RPBE//r2SCAN+rVV10 predicts that the etch step (*O)3SiF + HF(g) + NH3(g) → (*O)2SiF2 + *OH + NH3(g) (HF breaking the Si-O back bond, with NH3 as the proton's relay) on a-SiO2 (1.4 free OH nm⁻²) (1.45 nm² slab cell, reaction at the Si with starting bonds of 1.58 Å to F and 1.63, 1.63 and 1.65 Å to O, of which the 1.65 Å one is cleaved) (remark: r2SCAN+rVV10 missed its lab check on barriers; a barrierless path may exist; a higher saddle may lie on the way; one patch of a glass that a learned potential made; one site of one small amorphous model; the saddle covers only a later part of the step; the surface is metastable, as it has a lower form) has a ΔE‡ relative to the adsorbed reactants of 0.17 eV, an E(TS) − E(separated reactants) of -0.42 eV and an overall activation energy (maximum energy rise from any state to any later state, desorption included) of 0.32 eV.